First-principles data

Calculations on Na on C's site in 4H-SiC (space group P63mc) (on the 2b site with 4 Si neighbours at a mean 1.88 Å) with r2SCAN with HSE06 band edges (remark: a lower state may be missing) yield a zero phonon line (hole capture at charge +1) of 1.71 eV, a relaxation energy (hole capture at charge +1) of 0.39 eV, a mean phonon energy (hole capture at charge +1) of 57 meV, a classical barrier to nonradiative capture (hole capture at charge +1) of 1.11 eV and an emission width at 300 K (hole capture at charge +1) of 0.39 eV. Calculations on a hydrogen substitutional on oxygen (H<sub>O</sub>) in polar orthorhombic zirconia (on the 4a site with 3 Zr + 1 O neighbours at a mean 2.23 Å) with r2SCAN with HSE06 band edges + a polaron self-interaction correction (remark: the carriers may be the host's own; a charge may not be stable; this method missed its lab check on levels) yield a zero phonon line (hole capture at charge 0) of 4.74 eV, a relaxation energy (hole capture at charge 0) of 0.80 eV, a mean phonon energy (hole capture at charge 0) of 65 meV, a lower bound on the Huang Rhys factor (hole capture at charge 0) of 12.4, a classical barrier to nonradiative capture (hole capture at charge 0) of 4.86 eV and an emission width at 300 K (hole capture at charge 0) of 0.58 eV. Calculations on a tungsten substitutional on hafnium (W<sub>Hf</sub>) in monoclinic hafnium oxide with hybrid DFT (HSE06) yield a zero phonon line (electron capture at charge +2) of 2.87 eV, a relaxation energy (electron capture at charge +2) of 0.96 eV, a mean phonon energy (electron capture at charge +2) of 87 meV, a lower bound on the Huang Rhys factor (electron capture at charge +2) of 11.0, a classical barrier to nonradiative capture (electron capture at charge +2) of 0.96 eV and an emission peak if radiative (electron capture at charge +2) of 1.92 eV.